| formula | symmetry | system | functional | remark | surface energy [J/m2] | measured |
|---|---|---|---|---|---|---|
| MgNb<sub>2</sub>Ir<sub>2</sub> | P4/mbm | (100)-oriented surface, 11.5 Å slab | r²SCAN+SOC | - | 2.64 | - |
| Cs<sub>2</sub>LuAgF<sub>6</sub> | Fm-3m | (110)-oriented surface, 9.7 Å slab | r2SCAN | - | 0.34 | - |
| Sc<sub>2</sub>SnN | P6<sub>3</sub>/mmc | (10-10)-oriented surface, 14.1 Å slab | PBEsol | doubtful: the cell's symmetry or starting geometry may have kept it from a lower structure | 1.94 | - |
| InAl3P2As2 | Cm | (010) surface, 8.0 Å film | PBEsol | - | 0.80 | - |
| MnN | I4/m | (110)-oriented surface, 15.8 Å slab | HSE06 | doubtful: it includes the strain energy of another functional's geometry | 0.89 | - |
| Ni<sub>2</sub>CuAl<sub>2</sub> | P3m1 | (11-20)-oriented surface, 5.9 Å slab | SevenNet-l3i5 (machine-learned potential) | - | 1.48 | - |
| BaZnAlSi<sub>2</sub> | I-4m2 | (100)-oriented surface, 4.4 Å slab | r²SCAN+SOC | - | 0.75 | - |
| ScTaCo2Bi2 | Pmn21 | (100) surface, 8.6 Å film | MACE-MPA-0 (machine-learned potential) | - | 1.24 | - |
| Sn4SbP2 | R-3m | (10-11) surface, 10.5 Å film | r2SCAN | - | 0.43 | - |
| AuAl | Pnma | (100)-oriented surface, 6.2 Å slab | r2SCAN | - | 1.18 | - |
| Pt<sub>5</sub>Cu<sub>7</sub> | C2/m | (010)-oriented surface, 8.1 Å slab | PET-OMat-S (machine-learned potential) | - | 1.66 | - |
| FeCo<sub>2</sub> | C2/m | (001)-oriented surface, 7.9 Å slab | PET-OMat-S (machine-learned potential) | - | 2.68 | - |
| AlGeO<sub>3</sub> | P-31m | (10-10)-oriented surface, 4.2 Å slab | MS-PBEl | doubtful: it includes the strain energy of another functional's geometry | 1.27 | - |
| Ni<sub>3</sub>Si<sub>4</sub> | R-3m | (11-20)-oriented surface, 5.4 Å slab | HSE06 | doubtful: it includes the strain energy of another functional's geometry | 1.69 | - |
| BaPdCl<sub>4</sub> | Pbcn | (010)-oriented surface, 12.4 Å slab | HSE06 | - | 0.19 | - |
| NbAu2Ag | R3m | (11-20) surface, 8.7 Å film | N12 | doubtful: it includes the strain energy of another functional's geometry | 1.39 | - |
| NaLi<sub>2</sub>CrO<sub>4</sub> | I-42m | (100)-oriented surface, 7.5 Å slab | PET-OMat-S (machine-learned potential) | - | 0.70 | - |
| RuPS | P21/c | (100) surface, 16.0 Å film | HSE06 | - | 1.39 | - |
| ceria (CeO<sub>2</sub>) | Fm-3m | (111)-oriented surface, 15.6 Å slab | PBEsol | - | 0.81 | CeO2 (Fm-3m): mean surface energy 0.86 J/m² (surface enthalpy, hydrated surface, averaged over facets, calorimetry on nanoparticles) |
| LaPtBi | P6<sub>3</sub>mc | (11-20)-oriented surface, 4.7 Å slab | HSE06 | doubtful: it includes the strain energy of another functional's geometry | 0.77 | - |
| Ca<sub>3</sub>FeN<sub>3</sub> | Cmcm | (001)-oriented surface, 12.4 Å slab | HSE06 | doubtful: it includes the strain energy of another functional's geometry | 0.98 | - |
| Pt4Cu5 | I4/mmm | (100) surface, 7.9 Å film | MEAM (force field) | - | 1.74 | - |
| HfTiNbPd | P4mm | (110)-oriented surface, 9.2 Å slab | r²SCAN+D3(BJ)-ATM | - | 2.27 | - |
| ScCo | Pm-3m | (110)-oriented surface, 8.7 Å slab | r²SCAN+rVV10 | - | 2.05 | - |
| TaNb<sub>2</sub>O<sub>6</sub> | P4<sub>2</sub>/mnm | (101)-oriented surface, 8.6 Å slab | r2SCAN | - | 1.65 | - |
| Au<sub>4</sub>Cu | I4/mmm | (101)-oriented surface, 5.7 Å slab | HSE06 | doubtful: it includes the strain energy of another functional's geometry | 0.85 | Cu0.2Au0.8 (alloy): mean surface energy 1.14 J/m² (1123 K) |
| CaLa<sub>3</sub>Pt<sub>2</sub> | Pmc2<sub>1</sub> | (110)-oriented surface, 13.0 Å slab | WC | doubtful: it includes the strain energy of another functional's geometry | 0.86 | - |
| LiTaCoAl | F-43m | (110)-oriented surface, 12.5 Å slab | HISS | doubtful: it includes the strain energy of another functional's geometry | 2.57 | - |
| LaCoPoO<sub>6</sub> | P312 | (11-20)-oriented surface, 10.4 Å slab | vdW-DF2 | doubtful: it includes the strain energy of another functional's geometry | 0.80 | - |
| half-Heusler NbCoGe | - | (110)-oriented surface, 10.0 Å slab | SevenNet-0 (machine-learned potential) | - | 1.56 | - |
| CaBiO2I | I4mm | (100) surface, 9.9 Å film | optB86b-vdW | doubtful: it includes the strain energy of another functional's geometry | 0.91 | - |
| Sc<sub>5</sub>ZrP<sub>6</sub> | C2/m | (010)-oriented surface, 16.7 Å slab | PBEsol | - | 1.68 | - |